Task: estimate the r2SCAN result for InNbO3 in I41md.
Answer: mean atomic volume 15.0 Å3/atom

Q: What does r2SCAN+rVV10 give for Cs₄BaI₆ in R-3c?
A: The mean atomic volume is 52.4 Å3/atom.

Task: estimate the r2SCAN result for SrMn4O8 in P21/c.
Answer: mean atomic volume 11.6 Å3/atom

Task: estimate the r2SCAN+U result for Ca₁₂Fe₃Al₄Zr₈SbSi₄O₄₈ in C2.
Answer: mean atomic volume 12.5 Å3/atom

Task: estimate the r2SCAN+rVV10 result for NiIn8Ga7Sb16 in Fmm2.
Answer: mean atomic volume 31.1 Å3/atom

Task: estimate the r2SCAN result for ThP₂ in Pnma.
Answer: mean atomic volume 22.0 Å3/atom

Task: estimate the r2SCAN+rVV10 result for HgTl₆ in R-3.
Answer: mean atomic volume 28.2 Å3/atom

Q: What does r2SCAN+rVV10 give for Ho₂CF₂ in P-3m1?
A: The mean atomic volume is 14.1 Å3/atom.